DFT results

With PBEsol, we obtain for orthorhombic Li₃SbSe₂S₂ (space group Fmm2, no. 42) (remark: doubtful) a conduction-band effective mass of 0.70 m₀.
Calculations on rhombohedral LiScSeTe (space group R3m, no. 160) with PBEsol yield a conduction-band effective mass of 0.46 m₀.